First-principles data

At the transition-state theory on rev-vdW-DF2//r2SCAN+rVV10 (no better than guessing on published processes) level, the initial uptake of bis(ethylcyclopentadienyl)ruthenium after the inhibitor 3-hexyne (100 Pa; a layer with a one-molecule gap in each cell wherever it stays) on bare Ru(0001) surface versus a methylated amorphous SiO2 surface used to model SiOCH, with 2.8 Si-CH3 and 1.4 OH per nm² (p_precursor = 10 Pa) (remark: this method missed its lab check on sticking probabilities; first steps on ideal surfaces, not a film's selectivity; one patch of a glass that a learned potential made; the slab may have a lower form; this approach missed its lab check on selectivity; uptake on Ru(0001) is rough; uptake on SiOCH may be too high) shows a log10 of the relative uptake rate on Ru(0001) versus SiOCH at 250 °C of 10.9 and a log10 of the relative uptake rate on Ru(0001) versus SiOCH at 350 °C of 8.4.